Computed values

## KVMo2O9 in Cm
at 0 K, r2SCAN results
largest clamped Pockels coefficient r: 50.34 pm/V
clamped n³r in the best direction: 593.0 pm/V
largest clamped n³r over the permittivity along the field: 16.00 pm/V

## monoclinic AuAlGeSe4 in Pc
at 0 K, r2SCAN results
largest clamped Pockels coefficient r: 6.29 pm/V
clamped n³r in the best direction: 139.9 pm/V
largest clamped n³r over the permittivity along the field: 12.81 pm/V

## rhombohedral NaVO3 in R3c
at 0 K, r2SCAN+rVV10 results
largest clamped Pockels coefficient r: 23.05 pm/V
clamped n³r in the best direction: 258.9 pm/V
largest clamped n³r over the permittivity along the field: 17.55 pm/V

## trigonal Al2AsHTe in P3m1
at 0 K, PBEsol results
largest clamped Pockels coefficient r: 2.44 pm/V
largest clamped n³r: 45.9 pm/V
largest clamped n³r over the permittivity along the field: 5.22 pm/V

## KSnH3 in Cm
at 0 K, r2SCAN+rVV10 results
largest clamped Pockels coefficient r: 12.66 pm/V
clamped n³r in the best direction: 93.8 pm/V
largest clamped n³r over the permittivity along the field: 13.64 pm/V

## rhombohedral Ag3AsI6 in R3
at 0 K, r2SCAN+rVV10 results
largest clamped Pockels coefficient r: 17.18 pm/V
largest clamped n³r: 269.5 pm/V
clamped n³r over the permittivity along the field in the best direction: 25.06 pm/V

## cubic NaBrO3 in P2_13
at 0 K, r2SCAN results
largest clamped Pockels coefficient r: 1.36 pm/V
largest clamped n³r over the permittivity along the field: 1.02 pm/V
clamped n³r in the best direction: 5.9 pm/V

## orthorhombic AgTe3I in Pmna
at 0 K, the Pockels tensor results
largest clamped Pockels coefficient r: 0.00 pm/V
clamped n³r over the permittivity along the field in the best direction: 0.00 pm/V
largest clamped n³r: 0.00 pm/V

## tetragonal YOCl
at 0 K, the Pockels tensor results
largest clamped Pockels coefficient r: 0.00 pm/V
largest clamped n³r over the permittivity along the field: 0.00 pm/V
clamped n³r in the best direction: 0.0 pm/V

## tetragonal Na2ZnGeSe4 in I-4
at 0 K, r2SCAN+rVV10 results
largest clamped Pockels coefficient r: 3.71 pm/V
clamped n³r in the best direction: 43.7 pm/V
largest clamped n³r over the permittivity along the field: 4.94 pm/V

## rhombohedral Na3AlF6 in R3
at 0 K, r2SCAN results
largest clamped Pockels coefficient r: 2.22 pm/V
clamped n³r in the best direction: 5.4 pm/V
largest clamped n³r over the permittivity along the field: 0.68 pm/V

## wurtzite MgTe in P6_3mc
at 0 K, r2SCAN+rVV10 results
largest clamped Pockels coefficient r: 0.65 pm/V
largest clamped n³r: 7.3 pm/V
clamped n³r over the permittivity along the field in the best direction: 0.97 pm/V

## rhombohedral KBrO3 in R3m
at 0 K, r2SCAN results
largest clamped Pockels coefficient r: 4.02 pm/V
clamped n³r in the best direction: 16.1 pm/V
largest clamped n³r over the permittivity along the field: 2.85 pm/V

## triclinic LaVN3 in P1
at 0 K, r2SCAN results
largest clamped Pockels coefficient r: 9.88 pm/V
clamped n³r over the permittivity along the field in the best direction: 14.38 pm/V
largest clamped n³r: 353.1 pm/V

## KBiP2S6 in P21
at 0 K, r2SCAN+rVV10 results
largest clamped Pockels coefficient r: 27.47 pm/V
clamped n³r in the best direction: 448.4 pm/V
largest clamped n³r over the permittivity along the field: 17.35 pm/V

## monoclinic SrGaH5 in P2_1
at 0 K, r2SCAN results
largest clamped Pockels coefficient r: 3.85 pm/V
clamped n³r in the best direction: 47.8 pm/V
largest clamped n³r over the permittivity along the field: 2.61 pm/V

## monoclinic Rb2PbGeBr6 in Pc
at 0 K, r2SCAN results
largest clamped Pockels coefficient r: 80.22 pm/V
largest clamped n³r: 665.7 pm/V
clamped n³r over the permittivity along the field in the best direction: 30.10 pm/V

## rhombohedral CsHf2O3(OH)3 in R3
at 0 K, r2SCAN results
largest clamped Pockels coefficient r: 3.78 pm/V
clamped n³r in the best direction: 20.3 pm/V
largest clamped n³r over the permittivity along the field: 1.53 pm/V

## rhombohedral LiVO3 in R3c
at 0 K, r2SCAN results
largest clamped Pockels coefficient r: 19.09 pm/V
largest clamped n³r: 226.6 pm/V
clamped n³r over the permittivity along the field in the best direction: 15.33 pm/V

## monoclinic Zn14As2S17 in Cm
at 0 K, r2SCAN+rVV10 results
largest clamped Pockels coefficient r: 11.90 pm/V
clamped n³r in the best direction: 192.6 pm/V
largest clamped n³r over the permittivity along the field: 18.64 pm/V

## monoclinic TlBiP2S6 in P2_1
at 0 K, r2SCAN+rVV10 results
largest clamped Pockels coefficient r: 22.18 pm/V
clamped n³r in the best direction: 433.6 pm/V
largest clamped n³r over the permittivity along the field: 15.01 pm/V

## rhombohedral K2MoO3(TeO3) in R3m
at 0 K, r2SCAN results
largest clamped Pockels coefficient r: 17.48 pm/V
clamped n³r in the best direction: 135.3 pm/V
largest clamped n³r over the permittivity along the field: 11.63 pm/V

## chalcopyrite MgSnP2
at 0 K, r2SCAN results
largest clamped Pockels coefficient r: 3.27 pm/V
largest clamped n³r: 76.3 pm/V
clamped n³r over the permittivity along the field in the best direction: 7.18 pm/V

## monoclinic LaAgNb4O12 in P2
at 0 K, r2SCAN results
largest clamped Pockels coefficient r: 38.50 pm/V
clamped n³r in the best direction: 493.5 pm/V
largest clamped n³r over the permittivity along the field: 7.48 pm/V

## monoclinic PbLaGaS4 in P2_1
at 0 K, r2SCAN results
largest clamped Pockels coefficient r: 6.45 pm/V
clamped n³r in the best direction: 96.6 pm/V
largest clamped n³r over the permittivity along the field: 6.07 pm/V

## tetragonal CsAs4F13 in I-4
at 0 K, r2SCAN results
largest clamped Pockels coefficient r: 17.91 pm/V
largest clamped n³r over the permittivity along the field: 4.71 pm/V
clamped n³r in the best direction: 60.5 pm/V

## zincite (ZnO)
at 0 K, PBEsol results
largest clamped Pockels coefficient r: 6.58 pm/V
largest clamped n³r: 81.2 pm/V
largest clamped n³r over the permittivity along the field: 7.42 pm/V

## K2Se3 in Cmc21
at 0 K, r2SCAN+rVV10 results
largest clamped Pockels coefficient r: 40.56 pm/V
largest clamped n³r: 712.3 pm/V
clamped n³r over the permittivity along the field in the best direction: 73.57 pm/V

## monoclinic Rb2MoO3F2 in Pm
at 0 K, r2SCAN results
largest clamped Pockels coefficient r: 28.52 pm/V
clamped n³r in the best direction: 145.9 pm/V
largest clamped n³r over the permittivity along the field: 13.80 pm/V

## LiBaP in P-6m2
at 0 K, r2SCAN results
largest clamped Pockels coefficient r: 7.01 pm/V
largest clamped n³r: 127.8 pm/V
clamped n³r over the permittivity along the field in the best direction: 9.15 pm/V

## GeB5O7F3 in Cc
at 0 K, r2SCAN results
largest clamped Pockels coefficient r: 6.74 pm/V
clamped n³r in the best direction: 30.3 pm/V
largest clamped n³r over the permittivity along the field: 4.16 pm/V

## monoclinic SrReN3 in Cc
at 0 K, r2SCAN results
largest clamped Pockels coefficient r: 6.01 pm/V
largest clamped n³r: 64.4 pm/V
largest clamped n³r over the permittivity along the field: 6.93 pm/V